Simulation summary

r2SCAN predicts that AlPt₆Cr in P4/mmm, No. 123 has a net moment of 0.38 μB per atom. r2SCAN gives orthorhombic perovskite barium uranate(IV) (remark: the magnetic order is undecided) a net moment of 0.40 μB per atom. r2SCAN+rVV10 gives Bi₅Sc₆Te in C2/m, No. 12 a net moment of 0.00 μB per atom. r2SCAN+rVV10 gives CdP4O11 in P-1 a net moment of 0.00 μB per atom. r2SCAN gives Cu₃AsO₄ in I4̄2m, No. 121 a net moment of 0.00 μB per atom. r2SCAN predicts that ZnSc₄S₂ in I4/mmm, No. 139 has a net moment of 0.00 μB per atom. r2SCAN+rVV10 gives ordered Ba₀.₂Sr₀.₈O in C2/m, No. 12 a net moment of 0.00 μB per atom. r2SCAN+rVV10 predicts that ZnCdMg₂Se₄ in I4̄2m, No. 121 has a net moment of 0.00 μB per atom. r2SCAN predicts that Nb₇LaO₁₂ in P2₁/c, No. 14 has a net moment of 0.00 μB per atom. r2SCAN predicts that Be2Ge2Sb3P in C2 has a net moment of 0.00 μB per atom. r2SCAN+U gives V₅O₁₂ in P2₁/c, No. 14 (remark: the magnetic order is undecided) a net moment of 0.06 μB per atom. r2SCAN gives GaFe₁₅Ge₄ in P4/mmm, No. 123 a net moment of 1.91 μB per atom.